Simulation summary

According to DFT-PBE, a neutral Ge vacancy (next to 3 C) in Ge3C (P3m1) (36-atom cell, Ge-rich) has a defect formation energy of 1.01 eV.

At the DFT-PBE level, the (11-20) surface of InAl2As3 (P3m1) (6.2 Å film) shows a VBM depth below vacuum of 5.26 eV.